Computed values

According to rev-vdW-DF2//r²SCAN+rVV10, the reaction O-H* + Si2H6 → O-SiH2(SiH3)* + H2 (first ligand exchange) on α-cristobalite SiO2(101) with a single-silanol surface concentration of 4.9 × 10¹⁴ cm⁻² (1.63 nm² cell) (remark: not checked against measurements) has an adsorption energy E_ads of the reactant (negative = exothermic) of -0.33 eV, a net energy change from isolated reactants to isolated products of -0.91 eV, a relative energy of the adsorbed product state before desorption (separated reactants = 0) of -0.96 eV and a volatile by-product desorption energy of 0.05 eV.

According to HSE06-D3(BJ)//r²SCAN+rVV10, the reaction SiH3CH3(g) → SiH2CH3* + H* (dissociative adsorption) at two bonded surface atoms (bare Ge and bare Ge) on otherwise H-covered Si(110) (1.25 nm² cell) (remark: not checked against measurements) has an E_ads before reaction (negative = bound) of -0.56 eV and a reaction energy relative to the separated reactants of -1.91 eV.

At the RPBE//r²SCAN+rVV10 level, the etch step (*Si)(*SiH)SiF2 + HCl(g) → (*Si)SiClF2 + *SiH2 (HCl breaking the Si-Si chain bond; once the site has reacted with 1 HF) on slab of Si(110) whose top-layer atoms are each capped with one H (1.25 nm² cell) (remark: not checked against measurements) shows an adsorption energy E_ads before reaction (negative = exothermic) of -0.02 eV, a reaction energy from separated reactants to product of 0.53 eV and an energy of reaction from isolated reactants to product at the most favorable site sampled of 0.54 eV.

According to HSE06-D3(BJ)//r²SCAN+rVV10, the etch step SOCl2(g) → Cl (on 2 Hf) + SOCl (on 2 Hf and 1 O) (SOCl2 breaking its S-Cl bond) on uncovered monoclinic HfO2 (001) (1.06 nm² cell) (remark: not checked against measurements; the surface is metastable, as it has a lower form) has an E_ads before reaction (negative = bound) of -1.50 eV and a reaction energy from the separated reactants to the product of -3.48 eV.

According to r²SCAN+rVV10, the reaction N-H* + BCl3 → N-BCl2* + HCl (first ligand exchange) on AlN(10-10) with every surface Al capped by one NH2 and every surface N by one H (0.93 nm² cell) (remark: not checked against measurements) has an adsorption energy E_ads of the reactant (negative = exothermic) of -1.67 eV, a net energy change from isolated reactants to isolated products of -0.41 eV, an overall reaction energy at the most favourable site found (isolated reactants → isolated products) of -1.14 eV, a relative energy of the adsorbed product state before desorption (separated reactants = 0) of -1.62 eV and a volatile by-product desorption energy of 1.21 eV.

According to RPBE//r²SCAN+rVV10, the reaction O-H* + ZrCp(NMe2)3 → O-Zr(C5H5)(NMe2)2* + HNMe2 (first ligand exchange) on hydroxylated hexagonal La2O3(0001), with 10.0 OH per nm² (1.20 nm² cell) (remark: not checked against measurements) has an E_ads before reaction (negative = bound) of 1.06 eV, an E(separated products) − E(separated reactants) of -0.10 eV, a reaction energy from separated reactants to separated products, best site found of -0.11 eV, an energy change from separated reactants to products still adsorbed on the surface of 0.43 eV and an energy of desorption of the gaseous product of -0.53 eV.

At the r²SCAN+rVV10 level, the reaction BH3(g) → BH2* + H* (dissociative adsorption) at two neighbouring top atoms (bare C and bare C) on otherwise H-terminated 4H-SiC(000-1) (0.98 nm² cell) (remark: not checked against measurements) shows an E_ads before reaction (negative = bound) of -1.38 eV and a reaction energy relative to the separated reactants of -4.57 eV.

At the r²SCAN+rVV10 level, the reaction NH3(g) + CH3* → NH2* + CH4(g) (exchange with a surface group; the molecule's H atom bonds to the surface group's C atom, and the rest of the molecule stays on the surface) at a surface Ga atom on otherwise unpassivated Al0.5Ga0.5N(10-10) surface (a neighbouring N bears H, 1.27 nm² cell) (remark: not checked against measurements; one random arrangement of the alloy) shows an E_ads before reaction (negative = bound) of -1.61 eV, an E(separated products) − E(separated reactants) of -0.46 eV, an energy change from separated reactants to products still adsorbed on the surface of -0.74 eV and an energy of desorption of the gaseous product of 0.29 eV.

According to r²SCAN+rVV10, the etch step CH3F(g) → CH3 (on 2 Ni) + F (on 1 Si) (CH3F breaking its C-F bond) on NiSi(010) surface without adsorbates (Pnma indexing, shortest axis b) (1.13 nm² cell) (remark: not checked against measurements; the surface is metastable, as it has a lower form) has an E_ads before reaction (negative = bound) of -0.36 eV and a reaction energy from the separated reactants to the product of -2.25 eV.

According to rev-vdW-DF2//r²SCAN+rVV10, the ligand transfer F* + AlCl(CH3)2 → Cl* + AlF(CH3)2, which hands Cl to a top Ga atom (originally bonded to 3 F and 2 O; already with 2 Cl in place of as many F) on fluorinated β-Ga2O3(010), with 11.6 F per nm² (1.37 nm² cell) (remark: not checked against measurements; the surface is metastable, as it has a lower form) has an E_ads before reaction (negative = bound) of -1.89 eV.

At the ωB97M-V//r²SCAN+rVV10 with a CCSD(T) cluster correction level, the reaction O-H* + GaMe3 → O-GaMe2* + CH4 (first ligand exchange) on germanium (100)-(2×1) surface passivated with one OH and one H per dimer, OH groups in a line on one side of the dimer row (1.28 nm² cell) (remark: not checked against measurements) shows an E_ads before reaction (negative = bound) of -1.10 eV, an E(separated products) − E(separated reactants) of -1.35 eV, an energy change from separated reactants to products still adsorbed on the surface of -1.55 eV and an energy of desorption of the gaseous product of 0.20 eV.

At the RPBE//r²SCAN+rVV10 level, the reaction N-H* + Hf(MeCp)2Me(OMe) → N-Hf(MeCp)2(OMe)* + CH4 (first ligand exchange) on β-Si3N4(0001) with 6.0 NH2 and 6.0 NH per nm² (1.50 nm² cell) (remark: not checked against measurements) shows an E_ads before reaction (negative = bound) of 0.40 eV, an E(separated products) − E(separated reactants) of 0.35 eV, a reaction energy from separated reactants to separated products, best site found of 0.10 eV, an energy change from separated reactants to products still adsorbed on the surface of 0.43 eV and an energy of desorption of the gaseous product of -0.08 eV.